Computed values

At the r2SCAN+rVV10 level, the reaction [C2H3O2]* + HfCp(NMe2)3 → NMe2* + [C2H3O2]Hf(C5H5)(NMe2)2 (HfCp(NMe2)3 = (cyclopentadienyl)tris(dimethylamido)hafnium) at a full inhibitor layer of acetic acid (bound by AcOH + OH* → C2H3O2* + H2O; 3.4 per nm²) on a-SiO₂ with an OH site density of 4.1 sites/nm² (in-plane cell area 1.45 nm²) (remark: an unconfirmed saddle; one patch of a glass that a learned potential made; the slab has a lower form) shows a q_Bader of the reacting Si atom at the transition state of 3.27 e, a q_Bader of the reacting O atom at the transition state of -1.32 e, a q_Bader of the reacting Hf atom at the transition state of 2.42 e and a q_Bader of the reacting N atom at the transition state of -1.46 e.